According to r²SCAN, Mg2AgAl (Fm-3m, #225) has a calculated density of 4.11 g/cc, a formation energy with respect to competing phases of 92 meV atom⁻¹, an E_coh of 2.52 eV per atom and a DOS at the Fermi level of 0.30 per eV per atom.
According to r2SCAN+U, NdCr19O48 (R3) has a calculated density of 3.12 g/cc and a formation energy with respect to competing phases of 22 meV atom⁻¹.
At the r²SCAN level, BaCoN (Pnma, #62) shows a calculated density of 5.84 g/cc, a formation energy with respect to competing phases of 30 meV atom⁻¹ and an E_coh of 4.37 eV per atom.
According to r²SCAN, LiBe2AlGe4S8Cl8 (C2) has a calculated density of 2.43 g/cc, a formation energy with respect to competing phases of 22 meV atom⁻¹ and an E_coh of 3.66 eV per atom.
At the r²SCAN level, OsCuAl3 (P3m1, #156) shows a calculated density of 7.25 g/cc, a formation energy with respect to competing phases of 107 meV atom⁻¹, an E_coh of 4.92 eV per atom and a DOS at the Fermi level of 0.42 per eV per atom.
At the vdW-DF3-opt2 level, GaSiAsSe (C2/m) shows a calculated density of 4.40 g/cc and a formation energy with respect to competing phases of 14 meV atom⁻¹.
At the r²SCAN level, SrHfZr2N4 (R-3m, #166) shows a calculated density of 8.01 g/cc, a formation energy with respect to competing phases of 36 meV atom⁻¹, an E_coh of 6.59 eV per atom and a DOS at the Fermi level of 0.21 per eV per atom.
According to r²SCAN, Pt2Ga2O7 (C2/m, #12) has a calculated density of 8.20 g/cc, a formation energy with respect to competing phases of 18 meV atom⁻¹ and an E_coh of 4.63 eV per atom.
According to r2SCAN+rVV10, Pt2HgIn3 (Pn-3m, #224) has a calculated density of 11.97 g/cc, a formation energy with respect to competing phases of 60 meV atom⁻¹, an E_coh of 3.92 eV per atom and a DOS at the Fermi level of 0.39 per eV per atom.
According to r²SCAN, TiCoB (Pnma, #62) has a calculated density of 6.37 g/cc, a formation energy with respect to competing phases of 77 meV atom⁻¹, an E_coh of 5.82 eV per atom and a DOS at the Fermi level of 0.54 per eV per atom.
At the r2SCAN+rVV10 level, SrCa7Sb8S16F8 (P1, #1) shows a calculated density of 3.93 g/cc, a formation energy with respect to competing phases of 2 meV atom⁻¹ and an E_coh of 4.36 eV per atom.
According to r²SCAN, NbV5Si2 (P-4m2, #115) has a calculated density of 6.23 g/cc, an E_coh of 5.35 eV per atom and a DOS at the Fermi level of 1.064 per eV per atom.
According to r²SCAN, tri-alpha-PbO2-type ZnTa2O6 has a calculated density of 8.53 g/cc, a formation energy with respect to competing phases of -17 meV atom⁻¹ and an E_coh of 6.62 eV per atom.
At the r2SCAN+rVV10 level, CsMn3AuTe4 (Ima2, #46) shows a calculated density of 5.48 g/cc, a formation energy with respect to competing phases of 23 meV atom⁻¹ and an E_coh of 3.43 eV per atom.
At the r²SCAN level, Y3PS3 (R3c, #161) shows a calculated density of 4.44 g/cc and an E_coh of 5.71 eV per atom.
At the optB86b-vdW level, Ta5Se2 (I4/mmm, #139) shows a calculated density of 13.43 g/cc, a formation energy with respect to competing phases of 3 meV atom⁻¹ and a DOS at the Fermi level of 0.64 per eV per atom.
At the r2SCAN+rVV10 level, La2O2(O2) (P-1, #2) shows a calculated density of 5.27 g/cc, a formation energy with respect to competing phases of 114 meV atom⁻¹ and an E_coh of 6.39 eV per atom.
At the r2SCAN+U level, BiCoTeO6 (P-31c, #163) shows a calculated density of 7.31 g/cc and a formation energy with respect to competing phases of -43 meV atom⁻¹.
According to optB86b-vdW, Mg4BiSb2Te (R-3m) has a calculated density of 4.82 g/cc, a formation energy with respect to competing phases of 36 meV atom⁻¹ and a DOS at the Fermi level of 0.07 per eV per atom.
According to r2SCAN+rVV10, Ag3Au3Sn10P12 (R3m) has a calculated density of 6.47 g/cc, a formation energy with respect to competing phases of 42 meV atom⁻¹ and an E_coh of 3.55 eV per atom.
According to r²SCAN, ZnSiF6 (R-3) has a calculated density of 3.90 g/cc, a formation energy with respect to competing phases of -31 meV atom⁻¹ and an E_coh of 4.54 eV per atom.
At the r²SCAN level, Ti2SiO5 (I41/amd, #141) shows a calculated density of 3.64 g/cc, a formation energy with respect to competing phases of 18 meV atom⁻¹ and an E_coh of 6.62 eV per atom.
At the r²SCAN level, ErHgTl (P63mc, #186) shows a calculated density of 12.71 g/cc, a formation energy with respect to competing phases of 17 meV atom⁻¹ and a DOS at the Fermi level of 0.15 per eV per atom.
According to r2SCAN+rVV10, BaSi2PN5 (P212121, #19) has a calculated density of 4.48 g/cc, a formation energy with respect to competing phases of 17 meV atom⁻¹ and an E_coh of 5.66 eV per atom.